PBE0-D3(BJ) run on gas-phase reaction [Bi(OtBu)3]2 → 2 Bi(OtBu)3 (remark: not checked against measurements) finished: Δ_dissH(298 K) = 67.3 kJ mol⁻¹, entropy change of the reaction at 298 K and 1 bar = 231 J/(mol K)
r²SCAN-D4//PBE0-D3(BJ) run on gas-phase reaction [Y(OEt)3]2 → 2 Y(OEt)3 (remark: not checked against measurements) finished: Δ_dissH(298 K) = 268.0 kJ mol⁻¹
ωB97M-V//PBE0-D3(BJ) run on gas-phase reaction [Sn(NEtMe)2]2 → 2 Sn(NEtMe)2 (remark: not checked against measurements) finished: Δ_dissH(298 K) = 134.8 kJ mol⁻¹, Gibbs free energy change of the reaction at 298 K and 1 bar = 73 kJ mol⁻¹, Gibbs free energy change of the reaction at 500 K and 1 bar = 30 kJ mol⁻¹, Gibbs free energy change of the reaction at 700 K and 1 bar = -11 kJ mol⁻¹
CCSD(T)//PBE0-D3(BJ) run on the gas-phase reaction [InCl2I]2 → 2 InCl2I finished: Δ_dissH(298 K) = 123.7 kJ mol⁻¹
optB88-vdW//PBE0-D3(BJ) run on the gas-phase reaction Mo2F10 → 2 MoF5 (remark: not checked against measurements; a ground state's spin is unsure) finished: enthalpy change of dissociation at 298 K = 104.9 kJ mol⁻¹
PBE0-D3(BJ) run on the gas-phase reaction [Mo(NMe2)5]2 → 2 Mo(NMe2)5 (remark: not checked against measurements; a ground state's spin is unsure; the dimer is a loose pair) finished: Δ_dissH(298 K) = 32.2 kJ mol⁻¹, entropy change of the reaction at 298 K and 1 bar = 199 J/(mol K)
PBE0-D3(BJ) run on gas-phase reaction [BMe2(SMe)]2 → 2 BMe2(SMe) (remark: not checked against measurements) finished: Δ_dissH(298 K) = 50.0 kJ mol⁻¹, entropy change of the reaction at 298 K and 1 bar = 229 J/(mol K)
ωB97M-V//PBE0-D3(BJ) run on the gas-phase reaction [AlCl2(SH)]2 → 2 AlCl2(SH) (remark: not checked against measurements) finished: Δ_dissH(298 K) = 167.1 kJ mol⁻¹, Gibbs free energy change of the reaction at 298 K and 1 bar = 106 kJ mol⁻¹, Gibbs free energy change of the reaction at 500 K and 1 bar = 62 kJ mol⁻¹, Gibbs free energy change of the reaction at 700 K and 1 bar = 19 kJ mol⁻¹
ωB97M-V//PBE0-D3(BJ) run on gas-phase reaction [Al(OSiMe3)3]2 → 2 Al(OSiMe3)3 (remark: not checked against measurements) finished: Δ_dissH(298 K) = 301.1 kJ mol⁻¹, Gibbs free energy change of the reaction at 298 K and 1 bar = 228 kJ mol⁻¹, Gibbs free energy change of the reaction at 500 K and 1 bar = 177 kJ mol⁻¹, Gibbs free energy change of the reaction at 700 K and 1 bar = 127 kJ mol⁻¹
ωB97M(2)//PBE0-D3(BJ) run on the gas-phase reaction [ZrI4]2 → 2 ZrI4 (remark: not checked against measurements) finished: Δ_dissH(298 K) = 47.6 kJ mol⁻¹
CCSD(T)//PBE0-D3(BJ) run on gas-phase reaction [TiF4]2 → 2 TiF4 (remark: not checked against measurements) finished: Δ_dissH(298 K) = 47.5 kJ mol⁻¹
r²SCAN-D4//PBE0-D3(BJ) run on gas-phase reaction [Li(NEt2)]2 → 2 Li(NEt2) (remark: not checked against measurements) finished: Δ_dissH(298 K) = 204.1 kJ mol⁻¹
PBE0-D3(BJ) run on gas-phase reaction [TaCl5]2 → 2 TaCl5 (remark: not checked against measurements) finished: Δ_dissH(298 K) = 58.1 kJ mol⁻¹, entropy change of the reaction at 298 K and 1 bar = 185 J/(mol K)
PBE0-D3(BJ) run on the gas-phase reaction [GaMe2(OAc)]2 → 2 GaMe2(OAc) (remark: not checked against measurements) finished: Δ_dissH(298 K) = 76.7 kJ mol⁻¹, entropy change of the reaction at 298 K and 1 bar = 196 J/(mol K)
r²SCAN-D4//PBE0-D3(BJ) run on gas-phase reaction [AlH2(SH)]2 → 2 AlH2(SH) (remark: not checked against measurements) finished: Δ_dissH(298 K) = 162.8 kJ mol⁻¹
ωB97M(2)//PBE0-D3(BJ) run on the gas-phase reaction Hf2Cl8 → 2 HfCl4 (remark: not checked against measurements) finished: enthalpy change of dissociation at 298 K = 41.8 kJ mol⁻¹
r²SCAN-D4//PBE0-D3(BJ) run on gas-phase reaction [Zn(acac)2]2 → 2 Zn(acac)2, acac: acetylacetonato (remark: not checked against measurements; the dimer is a loose pair) finished: Δ_dissH(298 K) = 55.5 kJ mol⁻¹
ωB97M-V//PBE0-D3(BJ) run on gas-phase reaction [V(NHMe)4]2 → 2 V(NHMe)4 (remark: not checked against measurements; spin-contaminated; a ground state's spin is unsure) finished: Δ_dissH(298 K) = 74.7 kJ mol⁻¹, Gibbs free energy change of the reaction at 298 K and 1 bar = 4 kJ mol⁻¹, Gibbs free energy change of the reaction at 500 K and 1 bar = -44 kJ mol⁻¹, Gibbs free energy change of the reaction at 700 K and 1 bar = -91 kJ mol⁻¹
ωB97M(2)//PBE0-D3(BJ) run on gas-phase reaction [AlHCl2]2 → 2 AlHCl2 (remark: not checked against measurements) finished: Δ_dissH(298 K) = 121.4 kJ mol⁻¹
ωB97M(2)//PBE0-D3(BJ) run on gas-phase reaction [InHCl2]2 → 2 InHCl2 (remark: not checked against measurements) finished: Δ_dissH(298 K) = 130.0 kJ mol⁻¹
CCSD(T)//PBE0-D3(BJ) run on gas-phase reaction [GaBr3]2 → 2 GaBr3 finished: Δ_dissH(298 K) = 85.5 kJ mol⁻¹
ωB97M(2)//PBE0-D3(BJ) run on gas-phase reaction [Lu(OEt)3]2 → 2 Lu(OEt)3 (remark: not checked against measurements) finished: Δ_dissH(298 K) = 306.9 kJ mol⁻¹
r²SCAN-D4//PBE0-D3(BJ) run on gas-phase reaction [Y(OH)3]2 → 2 Y(OH)3 (remark: not checked against measurements) finished: Δ_dissH(298 K) = 262.0 kJ mol⁻¹
r²SCAN+rVV10//PBE0-D3(BJ) run on gas-phase reaction Mo2Cl10 → 2 MoCl5 (remark: not checked against measurements; a ground state's spin is unsure) finished: enthalpy change of dissociation at 298 K = 57.9 kJ mol⁻¹